Calculated properties

monoclinic titanium oxysulfate [C2/c, no. 15] / TASK / calculated TASK lowest direct band gap minus fundamental band gap: 0.01 eV
trigonal SnLuSbO6 [P312, no. 149] / TASK / calculated TASK lowest direct band gap minus fundamental band gap: 0.00 eV
rhombohedral Rb3CO3F [R-3c, no. 167] / TASK / calculated TASK lowest direct band gap minus fundamental band gap: 0.09 eV